First-principles data

- InGaZnO4 (amorphous, low density, 5.24 g/cm³), In atom (neighbours O at 2.12, 2.13, 2.20, 2.22, 2.24 and 2.40 Å; nearest metal Zn at 3.06 Å; 4.86 Å from the defect) at an O vacancy (charge +1; the missing O was bonded to 2 In and 1 Zn; nearest metals In at 2.0 Å, In at 2.0 Å, Zn at 2.2 Å, Zn at 3.1 Å and Ga at 3.1 Å): r²SCAN (remark: not checked against measurements; a learned potential made the glass; this method's Ga and In couplings were 30 to 70% too small in two measured radicals; the isotropic part lacks core polarization; this form is never the stable one in HSE06) A_iso(¹¹⁵In) 110 MHz, ¹¹⁵In HFCC (smallest-magnitude principal component) 108 MHz, ¹¹⁵In hyperfine interaction along the principal axis of second-strongest coupling 109 MHz, principal ¹¹⁵In hyperfine coupling constant of greatest magnitude 113 MHz
- amorphous SiO2 surface with an OH density of 4.1 nm⁻², reaction O-H* + Ge2H6 → O-GeH3* + GeH4, 1.45 nm² supercell: HSE06-D3(BJ)//r²SCAN+rVV10 (remark: not checked against measurements; one patch of a glass that a learned potential made; the slab has a lower form) energy change of reaction from isolated reactants to adsorbed products -0.52 eV, overall reaction energy, separated reactants to separated products -0.09 eV, desorption energy of the gaseous by-product 0.42 eV
- amorphous HfO2 surface with an OH density of 6.7 nm⁻², reaction C2H5* → C2H4 + H* at a full inhibitor layer of iodoethane (bound by EtI → C2H5* + I*; 1.7 per nm²), 1.19 nm² supercell: transition-state theory on r²SCAN+rVV10 (remark: this method missed its lab check on layers' densities and losses; one patch of a glass that a learned potential made) log10(net TOF / s⁻¹) at 150 °C, without competing reactions -10.1, log10(net TOF / s⁻¹) at 250 °C, without competing reactions -5.7, log10(net TOF / s⁻¹) at 350 °C, without competing reactions -2.7, log10(net TOF / s⁻¹) at 450 °C, without competing reactions -0.5